Computed values

ωB97M-V//ωB97X-D3(BJ) run on gas-phase ion-pair formation e⁻ + Mo(NtBu)F → Mo(NtBu)⁺ + F⁻ + e⁻ (remark: not checked against measurements) finished: 0 K thermochemical limit for the reaction = 8.85 eV
r2SCAN-D4//ωB97X-D3(BJ) run on gas-phase dissociative ionization e⁻ + AsH2(NEtMe) → AsH2⁺ + NEtMe + 2 e⁻ (remark: not checked against measurements) finished: 0 K thermochemical limit for the reaction = 11.65 eV